Formula; System; Method; Remark; Result
F at the coincidence heterointerface of Rh(111) on Si-terminated 3C-SiC(111); one solute per 0.75 nm² of interface, lattice-matched at 4:3 surface cells with a 30° twist, mismatch strain of 0.7% and 0.7% taken up by SiC; GGA-PBEsol; "the same calculation in r2SCAN missed its lab check; an idealized interface, with no sites tried inside the SiC; the conductor would break within itself first; includes a transfer of charge that parted faces wouldn't have"; Rice-Wang ΔW_sep per solute, solute retained on the cleaved SiC surface (< 0 embrittling) -4.73 eV
Re-doped Σ11 (332)[1-10] symmetric tilt grain boundary in bcc Mo; 1 solute atom per 0.93 nm²; r²SCAN; only its sign was checked against measurements; "solute-induced change in the work of separation per solute atom in the Rice-Wang model, lowest-energy site on either fracture surface (negative = embrittling) 0.41 eV; Δ(2γ_int), solute at its most stable site on either fracture surface 0.07 J m-2"
interstitial H at the Σ5 (310)[001] symmetric tilt grain boundary in CsCl-type RuAl; one solute atom per 0.84 nm²; r²SCAN; not checked against measurements; "solute-induced change in the work of separation per solute atom in the Rice-Wang model, lowest-energy site on either fracture surface (negative = embrittling) -0.66 eV; Δ(2γ_int), solute at its most stable site on either fracture surface -0.13 J m-2; E_seg^FS (interstitial in bulk RuAl → lowest-energy site on either fracture surface, negative = bound) -1.12 eV"
chlorine impurity at the CSL Σ9 (221)[1-10] symmetric tilt boundary in fcc rhodium; 1 solute atom per 0.87 nm²; r²SCAN; "only its sign was checked against measurements; the host has moments that may be an artifact"; "solute-induced change in the work of separation per solute atom in the Rice-Wang model, lowest-energy site on either fracture surface (negative = embrittling) -3.90 eV; Δ(2γ_int), solute at its most stable site on either fracture surface -0.72 J m-2"
Bi segregated at the Σ7 (321)[-111] symmetric tilt grain boundary in fcc Al; 1 solute atom per 1.19 nm²; RPBE; only its sign in r2SCAN was checked against measurements; Rice-Wang embrittlement energy per solute atom, signed negative for embrittlers and positive for cohesion enhancers, solute not redistributed after cleavage -0.67 eV
interstitial H at the metastable form of the coincidence interface of Al-terminated θ-CuAl2(001) with N-terminated WC-type TaN(0001); one solute per 1.08 nm² of interface, lattice-matched at 3:15 surface cells with a 15° twist, mismatch strain of 0.1% and -3.7% taken up by TaN; r²SCAN; "this method missed its lab check; an idealized interface, with no sites tried inside the TaN; the clean interface may be only metastable; a lower structure may exist; the fracture surfaces are metastable; the conductor would break within itself first"; "Rice-Wang ΔW_sep per solute, solute retained on the cleaved CuAl2 surface (< 0 embrittling) -0.08 eV; solute effect on work of separation, ΔW_sep per unit area, solute on the CuAl2 cleavage surface -0.01 J m-2"
In at the Σ17 (410)[001] symmetric tilt grain boundary in fcc Cu; one solute atom per 0.79 nm²; r²SCAN; only its sign was checked against measurements; "solute-induced change in the work of separation per solute atom in the Rice-Wang model, lowest-energy site on either fracture surface (negative = embrittling) -0.21 eV; Δ(2γ_int), solute at its most stable site on either fracture surface -0.04 J m-2"
P substituting for Si at the (103)[010] symmetric tilt grain boundary in C11b MoSi2; one solute atom per 0.99 nm²; RPBE; not checked against measurements; Rice-Wang embrittlement energy per solute atom, signed negative for embrittlers and positive for cohesion enhancers, solute not redistributed after cleavage -0.71 eV
Mn at the (10-13)[1-210] symmetric tilt grain boundary in hcp Ru; one solute atom per 0.67 nm²; RPBE; only its sign in r2SCAN was checked against measurements; solute-induced change in the work of separation per solute atom in the Rice-Wang model, lowest-energy site on either fracture surface (negative = embrittling) -0.37 eV
interstitial H at the coincidence interface of tetragonal MoSi2(110) with N-terminated TiN(111); one solute atom per 0.71 nm², matched at 4:9 surface cells, rotated by 0.1°, TiN strained by 0.9% and 0.6%; GGA-PBEsol; "the same calculation in r2SCAN missed its lab check; an idealized interface, with no sites tried inside the TiN; the fracture surfaces are metastable"; Rice-Wang ΔW_sep per solute, solute retained on the cleaved MoSi2 surface (< 0 embrittling) -0.77 eV
interstitial B at the Σ5 (210)[001] symmetric tilt grain boundary in L12 Al3Sc; one solute atom per 1.12 nm²; r²SCAN; not checked against measurements; "solute-induced change in the work of separation per solute atom in the Rice-Wang model, lowest-energy site on either fracture surface (negative = embrittling) -0.18 eV; Δ(2γ_int), solute at its most stable site on either fracture surface -0.03 J m-2; E_seg^FS (interstitial in bulk Al3Sc → lowest-energy site on either fracture surface, negative = bound) -1.07 eV"
interstitial N at the coincidence interface of Al3Sc(111) with two sheets of graphene; solute coverage of one atom per 0.87 nm², surface unit cells matched 3:16, relative rotation 30°, 1.8% and 1.8% strain on graphene; r2SCAN+rVV10; "the same calculation in r2SCAN missed its lab check; an idealized interface, with no sites tried inside the graphene"; "Rice-Wang ΔW_sep per solute, solute retained on the cleaved Al3Sc surface (< 0 embrittling) -0.01 eV; solute effect on work of separation, ΔW_sep per unit area, solute on the Al3Sc cleavage surface 0.00 J m-2"